Crystal, Space group, Case, Theory, Remark, Result
Cd1 Ge1 In1 S4 Tl1, I222, -, r²SCAN, -, mh* (harmonic average over directions) 0.676 m_e
K2NiF4-type Ca2SiO4, I4/mmm, P = 16 GPa, LDA, -, mh* (harmonic average over directions) 1.034 m_e
CsSnI2Br perovskite, P4/mmm, -, optB86b-vdW, -, mh* (harmonic average over directions) 0.045 m_e
InGaAl8As4P6, Pm, "+1.5% biaxial strain in the (001) plane, other dimensions held", GLLB-SC, -, mh* (harmonic average over directions) 0.314 m_e
Hg2 Mg2 Te5 Zn1, I-4m2, "+2% biaxial strain parallel to (001), zero out-of-plane strain", vdW-DF-C09, -, mh* (harmonic average over directions) 0.194 m_e
Cu2 Mg1 S1 Se3 Si1, Cm, -, WC, -, mh* (harmonic average over directions) 0.442 m_e
HP1-SiS2, P2_1/c, -, GLLB-SC, -, mh* (harmonic average over directions) 1.733 m_e
SnSc2Se2Te2, Imm2, -, GAM, doubtful, mh* (harmonic average over directions) 0.199 m_e
Bi1 La1 Na2 S4, P-1, -3% uniaxial strain parallel to [001], GGA-PBEsol, -, mh* (harmonic average over directions) 1.018 m_e; energy difference ΔE with respect to the unstrained lattice 4.623 meV/atom; stress along the uniaxial loading direction (positive for tension) -2.043 GPa
Li2 Na1 S2 Se2 Ta1, Fmm2, -, r²SCAN+SOC, -, mh* (harmonic average over directions) 1.255 m_e
Ca1 In2 Te4, I422, (001) plane strained biaxially by -3%, r²SCAN, -, "mh* (harmonic average over directions) 0.446 m_e; energy difference ΔE with respect to the unstrained lattice 11.49 meV/atom; average in-plane normal stress (+ tensile, − compressive) -1.858 GPa"
C2H6Cl5SeTa, Cmc21, -2% biaxial strain in the (001) plane, r²SCAN+D3(BJ), -, "mh* (harmonic average over directions) 3.699 m_e; energy difference ΔE with respect to the unstrained lattice 0.961 meV/atom; average in-plane normal stress (+ tensile, − compressive) -0.481 GPa"